Crystal; Symmetry; Case; Functional; Remark; Defect formation enthalpy ΔHf [eV]
monoclinic Cd3LiCsO4; No. 8; neutral Cd vacancy (V_Cd) (site 1 of 3), 27-atom cell, from the pure elements; AM05; doubtful: it includes the strain energy of another functional's geometry; 4.46
trigonal SnHfSSe3; No. 156; neutral antisite S on the Se sublattice (S_Se) (site 1 of 6), 36-atom cell, from the pure elements; rVV10; -; -0.33
monoclinic ordered In0.125Ga0.625Al0.25P; No. 6; neutral native P interstitial (P_i), 32-atom cell, from the pure elements; DFT-LDA; doubtful: it includes the strain energy of another functional's geometry; 3.11
monoclinic TiGeO4; No. 8; neutral O vacancy (V_O) (site 5 of 8), 36-atom cell, from the pure elements; HSE; -; 5.13
monoclinic AlGa2BAs4; No. 8; neutral As vacancy (V_As) (site 4 of 4), 48-atom cell, from the pure elements; r²SCAN; -; 3.85
orthorhombic ordered MgS0.25Te0.75; No. 25; neutral S vacancy (V_S), 32-atom cell, from the pure elements; vdW-DF; doubtful: it includes the strain energy of another functional's geometry; 4.56
Na2TlSbI6; R3; neutral Na vacancy (site 1 of 2), 30-atom cell, from the pure elements; GGA-PBEsol; -; 3.06
trigonal NiZr3Hf3Sb2; No. 157; neutral Zr vacancy (V_Zr), 27-atom cell, from the pure elements; HSE; doubtful: it includes the strain energy of another functional's geometry; 3.36
Cs2SnCl2I2; I4/mmm; neutral Cl vacancy, 35-atom cell, from the pure elements; HSE; -; 3.15
monoclinic ordered PtSSe0.75Te0.25; No. 6; neutral Pt vacancy (V_Pt) (site 3 of 4), 24-atom cell, from the pure elements; vdW-DF2; doubtful: it includes the strain energy of another functional's geometry; 1.64
tetragonal Ga9Zr2Y; No. 123; neutral Zr vacancy (V_Zr), 24-atom cell, from the pure elements; r2SCAN+SOC; doubtful: it includes the strain energy of another functional's geometry; 2.16
triclinic Ga3In4PAs6; No. 1; neutral antisite As on the Ga sublattice (As_Ga) (site 3 of 3), 28-atom cell, from the pure elements; WC; doubtful: it includes the strain energy of another functional's geometry; 1.88